Computed values

r²SCAN run on tetragonal Sc2VO4(AsO4) (I-4m2) finished: hole mass (in the ab plane) = 2.9 m_e, hole mass (along c) = 6.5 m_e
r²SCAN run on tetragonal Ru2SnSi (P4/mmm) finished: electrons per atom (filled shells, Ru 4d) = 7.6, band centre from the Fermi level (filled shells, Ru 4d) = -2.83 eV, electrons per atom (filled shells, Sn 5s) = 1.2, band centre from the Fermi level (filled shells, Sn 5s) = -8.92 eV, electrons per atom (filled shells, Sn 5p) = 2.5, band centre from the Fermi level (filled shells, Sn 5p) = -4.99 eV
r²SCAN+rVV10 run on Cs2LiPuBr6 (P-3m1) finished: electron mass (in the ab plane) = 37 m_e
r²SCAN run on CaRh4O8 (R-3m) finished: unscreened plasma energy of free electrons = 1.49 eV, least unscreened plasma energy over polarisations = 0.21 eV, lowest plasmon = 8.59 eV, sunlight absorbed by an opaque piece = 78 %, daylight through a 10 nm film = 84 %, width of hyperbolic range = 0.36 eV
r²SCAN run on hexagonal Mg2Ni12P7 (P-6) finished: resistivity times mean free path along worst axis = 20.8 ×10⁻¹⁶ Ω m²
r²SCAN run on rhombohedral Mo2Fe3Ge (R-3m) finished: plasma frequency = 3.85 eV, rms Fermi velocity = 3.83 ×10⁵ m/s, resistivity times mean free path = 13.5 ×10⁻¹⁶ Ω m², lowest plasma frequency = 3.43 eV, highest plasma frequency = 4.04 eV, resistivity times mean free path along best axis = 12.3 ×10⁻¹⁶ Ω m²
r²SCAN run on Ra3Sc2AmO9 (P-3m1) finished: net magnetic moment = 0.20 μB/atom
r²SCAN run on rhombohedral BaAgZn2 (R3m) finished: volume = 25.6 Å³/atom
r²SCAN+rVV10 run on monoclinic Cs3LaY2S6 (C2/m) finished: electrons per atom (filled shells, Cs 5p) = 6.0, band centre from the valence band top (filled shells, Cs 5p) = -7.82 eV, electrons per atom (filled shells, La 5d) = 1.7, electrons per atom (filled shells, La 4f) = 0.2, band centre from the valence band top (filled shells, La 4f) = -0.70 eV, electrons per atom (filled shells, Y 4d) = 1.7
r²SCAN run on monoclinic La6RhAu3 (P21/c) finished: states at the Fermi level per eV per atom of its element (La 5d) = 1.13, states at the Fermi level per eV per atom of its element (La 4f) = 0.11, states at the Fermi level per eV per atom of its element (Rh 4d) = 0.14, states at the Fermi level per eV per atom of its element (Au 5d) = 0.062
r²SCAN+U run on tetragonal Cs2CuHgF6 (I4/mmm) finished: site moments (Cu) = 0.78 μB
r²SCAN run on trigonal K3IrO5 (P3121) finished: energy above hull = 0.0 meV/atom, cohesive energy = 3.97 eV/atom, density = 4.16 g/cm³, formation energy with spin-orbit coupling = -1.329 eV/atom
HSE run on trigonal KAgCeBr6 (P-31c) finished: computed band gap = 1.85 eV
r²SCAN run on Rb2GaSb2 (Pnma) finished: r2SCAN gap without the coupling = 1.15 eV
r²SCAN+rVV10 run on trigonal RbSrErBr6 (P-31c) finished: hole mass (in the ab plane) = 17 m_e, hole mass (along c) = 2.1 m_e
r²SCAN run on trigonal ZrNbSnC (P-3m1) finished: elastic constant (C11) = 231 GPa, elastic constant (C12) = 70.9 GPa, elastic constant (C13) = 115 GPa, elastic constant (C33) = 262 GPa, elastic constant (C44) = 107 GPa, elastic constant (C14) = -1.1 GPa
r²SCAN run on Ca2Cu4ZnGa3 (P-4m2) finished: mean Bader basin volume (Ca) = 13.9 Å³, mean Bader basin volume (Cu) = 17.8 Å³, mean Bader basin volume (Zn) = 17.1 Å³, mean Bader basin volume (Ga) = 19.3 Å³
r²SCAN+rVV10 run on monoclinic CaOsBr6 (C2/m) finished: electron mass (at 3° from c) = 6.2 m_e, electron mass (at 3° from the normal to the bc plane) = 11 m_e
r²SCAN + spin-orbit coupling run on rhombohedral Tl2Mg(SeO3)2 (R-3m) finished: valence spin splitting = 0.00 meV, valence spin splitting coefficient α = 0.00 eV Å, conduction spin splitting = 0.00 meV, conduction spin splitting coefficient α = 0.00 eV Å
r²SCAN run on TiIr7 (Fm-3m) (remark: metallic, and in good metals electrons carry most of the heat) finished: electronic thermal conductivity by Wiedemann Franz at 300 K = 80 W/(m K), bulk over shear modulus = 1.55, longitudinal sound speed = 5.65 km/s, transverse sound speed = 3.33 km/s, mean sound speed = 3.69 km/s, Debye temperature = 453 K, minimum lattice thermal conductivity = 1.2 W/(m K)
r²SCAN+U run on monoclinic Sr2CoO3Cl (P21/m) finished: electron mass (along a) = 3.6 m_e, electron mass (along b) = 13 m_e
r²SCAN run on HfTiAu4 (P4/mmm) finished: nearest neighbours (Au–Au) = 2.80 Å, nearest neighbours (Ti–Au) = 2.85 Å, nearest neighbours (Hf–Au) = 2.88 Å
r²SCAN run on orthorhombic Y3Pt3Al (Cmcm) finished: field gradient Vzz (Al) = 3.55 ×10²¹ V/m², field gradient's asymmetry (Al) = 0.46, quadrupole coupling size (Al) = 12.6 MHz, highest NQR line (Al) = 3.63 MHz
r²SCAN run on cubic Ba2TbSbO6 (Fm-3m) (remark: 4f levels left out) finished: energy above hull = 0.0 meV/atom, density = 7.15 g/cm³, formation energy with spin-orbit coupling = -2.942 eV/atom